First-principles data

transition-state theory on PBEsol with r²SCAN+rVV10's prefactor run on single adatom of Ni at a step of type A (square microfacet) on Os(0001) (remark: the same calculation in r2SCAN+rVV10 missed its lab check on barriers) finished: step-edge diffusion hop rate per path along the lower side of the step at 25 °C = 0.00027 s⁻¹, step-edge diffusion hop rate per path along the lower side of the step at 100 °C = 0.56 s⁻¹, step-edge diffusion hop rate per path along the lower side of the step at 250 °C = 3500 s⁻¹, step-edge diffusion hop rate per path along the lower side of the step at 400 °C = 450000 s⁻¹
transition-state theory on r²SCAN+rVV10 with PBEsol's prefactor run on single adatom of W at a step of type A (square microfacet) on Pd(111) (remark: this method missed its lab check on barriers; the adatom is metastable, as it's lower once it enters or rearranges the surface; the slab's magnetism may be an artefact) finished: step-edge diffusion hop rate per path along the lower side of the step at 25 °C = 3.2e-05 s⁻¹, step-edge diffusion hop rate per path along the lower side of the step at 100 °C = 0.084 s⁻¹, step-edge diffusion hop rate per path along the lower side of the step at 250 °C = 670 s⁻¹, step-edge diffusion hop rate per path along the lower side of the step at 400 °C = 98000 s⁻¹
transition-state theory on r²SCAN+rVV10 run on single adatom of Mo at a step of type A (square microfacet) on Al(111) (remark: this method missed its lab check on barriers; the adatom is metastable, as it's lower once it enters or rearranges the surface) finished: step-edge diffusion hop rate per path along the lower side of the step at 25 °C = 110 s⁻¹, step-edge diffusion hop rate per path along the lower side of the step at 100 °C = 15000 s⁻¹, step-edge diffusion hop rate per path along the lower side of the step at 250 °C = 4.2e+06 s⁻¹, step-edge diffusion hop rate per path along the lower side of the step at 400 °C = 9.6e+07 s⁻¹